When a 2D form of Zr2S2SeTe (space group Pm) (thickness 1 layer) is calculated with LDA (remark: doubtful: it includes the strain energy of another functional's geometry), the formation enthalpy is -1.4 eV atom⁻¹. We ran LDA on the (110) facet of B2 IrAl (space group Pm-3m) (film thickness 19.0 Å) (remark: doubtful: it includes the strain energy of another functional's geometry) and found that its E_surf is 2.1 J/m². When Ga4SbAs3 (space group P-43m) is calculated with GGA-PBE, the D_calc is 5.100 g/cm³, the nearest-neighbor distance averaged over all atoms is 2.535 Å, the length of lattice vector a is 5.883 Å and the mean nearest-neighbour (NN) distance of gallium for a coordination number of 4 is 2.548 Å. We ran r²SCAN on the (010) facet of Zr2TiNbN4 (space group C2/m) (film thickness 6.3 Å) and found that its electron work function is 2.9 eV.